r2SCANh run on ZrGe7Si16S48 (C2) finished: magnetic moment = 0.00 μB per atom
DFT-r2SCAN run on rhombohedral CaTiS₃O₁₂ (R3c) finished: magnetic moment = 0.00 μB per atom
DFT-r2SCAN run on ThCu4Ag (F-43m) finished: magnetic moment = 0.00 μB per atom
DFT-PBEsol run on Cu3Ge (P63/mmc) finished: magnetic moment = 0.00 μB per atom
r2SCAN+rVV10 run on Na2Y(CO3)F3 (Pbca) finished: magnetic moment = 0.00 μB per atom
r2SCAN+rVV10 run on trigonal MgAs₂O₆ (P-31m) finished: magnetic moment = 0.00 μB per atom
DFT-r2SCAN run on monoclinic Mo₃Nb₆Ti (C2/m) finished: magnetic moment = 0.00 μB per atom
r2SCAN+rVV10 run on monoclinic Sn₂Cd₂Sb₃As (C2) finished: magnetic moment = 0.00 μB per atom
DFT-HSE06 run on trigonal Mg₅SrP₄ (P-3m1) finished: magnetic moment = 0.00 μB per atom
DFT-r2SCAN run on RbC4O4N3H2 (P-1) finished: magnetic moment = 0.00 μB per atom
DFT-r2SCAN run on hexagonal Pt₃Mg₅ (P6₃/mcm) finished: magnetic moment = 0.00 μB per atom
DFT-r2SCAN run on KNF5 (P-1) (remark: the magnetic order is undecided) finished: magnetic moment = 0.14 μB per atom
DFT-r2SCAN run on cubic NiYbH₃ (Pm-3m) finished: magnetic moment = 0.00 μB per atom
DFT-r2SCAN run on rhombohedral InRh₃Ho₂ (R-3m) (remark: 4f moments left out) finished: magnetic moment = 0.00 μB per atom
r2SCAN+U run on monoclinic NiMg₈Cu₁₅O₃₂ (C2/m) finished: magnetic moment = 0.05 μB per atom
DFT-r2SCAN run on trigonal Al₃Cu₂ (P-3m1) finished: magnetic moment = 0.00 μB per atom